At the HSE06 level, W_Se + V_Se (same atomic plane) in a free-standing 2H-WSe2 ML (remark: not checked against measurements) shows a binding energy (positive if they attract) (between neutral defects) of 0.84 eV.
According to rev-vdW-DF2, N on S's site beside N on S's site in the same plane in free-standing monolayer 2H-MoS2 (remark: not checked against measurements) has a binding energy (positive if they attract) (between neutral defects) of 0.26 eV.
According to HSE06, O on B's site beside an adatom of H in free-standing monolayer h-BN (remark: the same atoms are lower as another defect; depends on the cell's size; not checked against measurements) has a binding energy (positive if they attract) (between neutral defects) of 4.83 eV.
At the r2SCAN+rVV10 level, the Mo_W-V_S defect pair in a free-standing 2H-WS2 monolayer (remark: not checked against measurements) shows a binding energy (positive if they attract) (between neutral defects) of 0.00 eV.